DFT results

CC(O)O(a) → CO2(a) + C(a) on the molybdenum (321) surface was studied in harmonic transition-state theory on rev-vdW-DF2 (remark: this method missed its lab check on barriers; the saddle has no imaginary mode on a rigid slab; the barrier may be too low, as DFT didn't follow the whole path), where its log10 of the forward rate constant in s⁻¹ (200 °C) equals 3.3, its log10 of the forward rate constant in s⁻¹ (300 °C) equals 5.0, its log10 of the forward rate constant in s⁻¹ (400 °C) equals 6.2 and its log10 of the backward rate constant in s⁻¹ (300 °C, per site at unit coverages) equals 4.7.
Within harmonic transition-state theory on rev-vdW-DF2, the elementary step cyclo-C5* → CCCCC* on the Ru(0001) surface (ring-C5: a ring of bare carbon atoms) (remark: this method missed its lab check on barriers) is found to have a log10 of the forward rate constant in s⁻¹ (200 °C) of 9.6, a log10 of the forward rate constant in s⁻¹ (300 °C) of 10.3, a log10 of the forward rate constant in s⁻¹ (400 °C) of 10.7 and a log10 of the backward rate constant in s⁻¹ (300 °C) of -4.0.